- the reaction Ru(acac)3* → Ru(acac)2* + acac* on Ru(10-15) precovered with 5.9 NH per nm², 1.69 nm² cell, acac: acetylacetonate: harmonic transition-state theory on RPBE//rev-vdW-DF2 (remark: the layer rearranges into a higher form than its reference, and a lower one may exist; the search may have missed a lower arrangement of the layer; may be too fast, as any rise to the separated fragments isn't counted) log10 of the reaction probability per collision from the gas (300 °C, if the layer doesn't block it) -33.0
- α-cristobalite SiO2(101) surface with 4.9 single silanol groups/nm², reaction O-SiI3* + NH3 → O-SiI2(NH2)* + HI (co-reactant's ligand exchange; following O-H* + SiI4 → O-SiI3* + HI; the grafted Si is bonded to one O of the surface), 1.63 nm² supercell: transition-state theory on HSE06-D3(BJ)//r²SCAN+rVV10 with a CCSD(T) cluster correction (remark: r2SCAN+rVV10 missed its lab check on barriers) log10 of the rate of crossing the barrier in s⁻¹ (from the gas at 1 Torr, per free site, 100 °C) 2.4, log10 of the rate of crossing the barrier in s⁻¹ (from the gas at 1 Torr, per free site, 200 °C) 2.5, log10 of the rate of crossing the barrier in s⁻¹ (from the gas at 1 Torr, per free site, 300 °C) 2.6, log10 of the rate of crossing the barrier in s⁻¹ (from the gas at 1 Torr, per free site, 400 °C) 2.7, log10 of the rate constant of crossing the barrier in s⁻¹ (from the adsorbed state, 100 °C) 6.5, log10 of the rate constant of crossing the barrier in s⁻¹ (from the adsorbed state, 200 °C) 8.2